According to PBEsol+U, rhenium tungsten oxide (ReW₃O₁₂) (Im3̄m) has a density of states within about 0.4 eV of the Fermi level of 0.124 states/eV per atom.